We ran AM05 on the (110) surface of AuAg5 [P4/mmm] (4.1 Å film) and found that its work function is 4.4 eV. We ran r2SCAN on the (11-20) surface of PtAg2Cu4 [R3m] (4.1 Å film) and found that its work function is 4.5 eV. When the (110) AgInSn2 surface [No. 123] (thickness t = 9.3 Å) is calculated with r2SCAN+SOC, the work function is 4.1 eV. When B substituting for N (next to 3 Hf and 3 Zr) in HfZrNbN2 [R3m] (7.14% B) is calculated with r2SCAN+SOC, the density of states within about 0.4 eV of the Fermi level is 0.334 states/eV per atom. When the (10-11) As2CoO6 surface [No. 162] (thickness t = 9.1 Å) is calculated with r2SCAN (remark: not the ground state), the surface energy is 1.0 J/m². When GaIn3P6Sc2 [No. 21] is calculated with HSE06, the calculated band gap is 2.2 eV. When Ag-site Cd (Cd_Ag) in AgCoHf4 [No. 123] (sublattice concentration 1/4) is calculated with PBEsol, the density of states within about 0.4 eV of the Fermi level is 0.725 states/eV per atom, the net spin moment of the cell is 0.000 μB and the largest spin moment on one atom is 0.000 μB. When AuTa [No. 123] is calculated with MACE-MPA-0 (machine-learned potential), the volume is 17 Å³ per atom. We ran PBEsol on P substituting for Si (site 1 of 3) in Fe4TiSi3 [P4/mmm] (1 in 12) and found that its substitution energy is 0.8 eV. When MnPbSnZr6 [No. 174] is calculated with optPBE-vdW, the density of states within about 0.4 eV of the Fermi level is 1.087 states/eV per atom and the energy of mixing from Zr6MnSn2 and Zr6MnPb2 in the P-62m structure is -0.253 meV/atom. We ran r2SCAN on the (100) AgAuCa6 surface [No. 139] (thickness t = 10.4 Å) and found that its mean distance to the nearest neighbour is 3.223 Å, its distance between the film's outermost nuclei is 8.029 Å and its shortest distance between two atoms is 2.951 Å. When Fe-site Cu (Cu_Fe) (next to 4 Fe and 8 Pt) in CoFe6NiPt2 [No. 99] (16.7% Cu-doped) is calculated with HSE06, the density of states within about 0.4 eV of the Fermi level is 0.317 states/eV per atom, the spin polarisation near the Fermi level is -32.38 %, the net spin moment of the cell is 18.69 μB and the largest spin moment on one atom is 3.562 μB. When ordered In0.25Ga0.75Se [No. 8] is calculated with r2SCAN+D3(BJ), the calculated band gap is 1.2 eV. When a neutral missing Cd atom (v_Cd) in CdGa2O4 [No. 111] (28 atoms/cell) is calculated with r2SCAN, the mean outward shift of the defect site's first shell of neighbours is -0.112 Å and the largest shift of a host atom is 0.292 Å. When Sn3Ge5Si4 [Cm] is calculated with LDA, the calculated gap between filled and empty levels is 0.000 eV. When a neutral vanadium-on-Zr antisite in Mn4VZr [No. 216] (24 atoms/cell) is calculated with MS-PBEl (remark: doubtful), the density of states within about 0.4 eV of the Fermi level is 0.993 states/eV per atom, the spin polarisation near the Fermi level is 7.88 %, the net spin moment of the cell is 21.02 μB and the largest spin moment on one atom is 2.431 μB.